Computed values

## RhAuMg2 (Fm-3m)
r2SCAN+SOC results
formation energy per atom: -0.57 eV per atom

## InAsO4 (Cmcm)
DFT-r2SCAN results
bulk modulus: 83 GPa